PBE run on BaMg2Pb2 in P4/nmm, (100) surface, 4.9 Å film finished: work function = 3.30 eV
PBE+D3(BJ) run on Ga2AlN3 in Imm2, (010) surface, 9.5 Å film finished: ionization potential = 5.86 eV
PBEsol run on Pt₆InSb in P4/mmm, neutral antimony monovacancy, 32 atoms per supercell finished: density of states within about 0.4 eV of the Fermi level = 0.607 states/eV per atom
r2SCAN run on ZnIn₂S₄ in I4₁/amd, lithium incorporated on the zinc sublattice, sublattice concentration 1/4 (remark: doubtful: it includes the strain energy of another functional's geometry) finished: substitution energy = 0.30 eV
PBE run on InScO₃(100) surface in C2/m, film 5.8 angstroms in thickness finished: electron affinity = 4.23 eV
HSEsol run on Ba₂SrTi₃O₉ in Cmmm finished: calculated band gap = 3.17 eV
PBE0@PBE run on ordered Cd₀.₅Zn₀.₅Te(112̄0) surface in R3m, film 6.8 angstroms in thickness finished: calculated smallest direct gap = 2.963 eV
PBE run on Sb₂STe₂(010) surface in C2/m, film 4.1 angstroms in thickness (remark: doubtful: the cells may differ in a second way, such as a distortion that only some of them made, so their differences needn't come from the stated change) finished: electron affinity = 3.66 eV
PBE run on ordered Mg₀.₅Hg₀.₅S in P4̄m2 finished: lattice constant a = 4.156 Å, lattice constant c = 5.760 Å
revPBE run on sphalerite-type CdSe(110) surface, film 8.8 angstroms in thickness finished: electron affinity = 4.23 eV [observed: CdSe (hexagonal, P63mc): electron affinity 4.95 eV]
r2SCAN+rVV10 run on BiSbSeTe2 in P21/m, sheet, 1 layer (remark: doubtful: it includes the strain energy of another functional's geometry) finished: formation energy = -0.22 eV/atom
PBE run on Zr2TeSSe2, sheet (remark: doubtful: the cell and its end members may not have kept one structure) finished: energy of mixing from ZrSSe and ZrTeSe as such sheets = 4.426 meV/atom
LDA run on stishovite (SiO₂), (001) surface plane, film 4.0 angstroms in thickness (remark: doubtful: it includes the strain energy of another functional's geometry) finished: surface energy = 3.47 J/m2 [observed: SiO2 (amorphous): mean surface energy 0.27 J/m² (surface enthalpy)]
PET-OMAD-S (machine-learned potential) run on ordered Cs₀.₅Rb₀.₅MgCl₃ in P6̄m2 finished: highest zone-centre vibration of the computed cell = 382.7 cm⁻¹
LDA run on ZrTa₃C₄ in Pm3̄m (remark: doubtful) finished: density of states within about 0.4 eV of the Fermi level = 0.317 states/eV per atom
SevenNet-l3i5 (machine-learned potential) run on W₂NbC₃ in Cm finished: shear modulus (Hill average) = 168.8 GPa, Young's modulus (Hill average) = 426.8 GPa, highest zone-centre vibration of the computed cell = 689.1 cm⁻¹, Poisson's ratio (Hill average) = 0.264, longitudinal speed of sound in a polycrystal = 6.435 km/s, transverse speed of sound in a polycrystal = 3.644 km/s